According to r2SCAN meta-GGA, Si-site Bi (Bi_Si) (next to 3 Mo, 5 Si and 2 W) in MoSi4W in P21/m, monoclinic (12.5% Bi) has a D(E) averaged from about 0.4 eV below to about 0.4 eV above E_F of 0.225 states/eV per atom.

At the SCAN level, Ge2Si4W3 in C2/m, monoclinic shows a computed bandgap energy of 0.00 eV.

At the MEAM (force field) level, a (001)-oriented surface of platinum (Pt) (7.9 Å film) shows a surface energy of 2.27 J m-2. Experimentally, Pt (Fm-3m) has a mean surface energy of 2.28 J/m² (solid at melting point).

According to DFT (PBEsol), Ge2ScSi2V in Amm2, orthorhombic has a D(E) averaged from about 0.2 eV below to about 0.2 eV above E_F of 0.326 states/eV per atom.

According to PBE+D3(BJ), a 2D sheet of GaInSe2 in P-3m1, trigonal (2 layers) has an average electron effective mass of 0.15 m_0.

At the DFT (PBE) level, HfN2Zr in I41/amd, tetragonal shows a D(E) averaged from about 0.2 eV below to about 0.2 eV above E_F of 0.301 states/eV per atom.

At the MACE-MPA-0 (machine-learned potential) level, a (001)-oriented surface of hafnium titanate (HfTiO4) in P2/c, monoclinic (10.2 Å film) shows a surface energy of 1.06 J m-2.

At the r2SCAN meta-GGA level, NbP2Ta in Pc, monoclinic shows an E_f of -1.07 eV atom⁻¹.